Computed values

1. CdNiO2, 2D form: PET-OMat-S (machine-learned potential) (remark: doubtful: the cell and its end members may not have kept one structure) mixing enthalpy ΔH_mix with respect to NiO and CdO in the same 2D structure 143.1 meV atom⁻¹